Computed values

Crystal  Theory  Remark  Born effective charge averaged over Ga atoms [e]  Born effective charge averaged over Ge atoms [e]  Born effective charge averaged over Se atoms [e]
amorphous Ge31Ga11Se58  r2SCAN+rVV10  a learned potential made the glass  2.43  2.30  -1.69